Simulation summary

- CaY4ReIr2AlH24 in R3m, No. 160: r²SCAN bulk modulus 64 GPa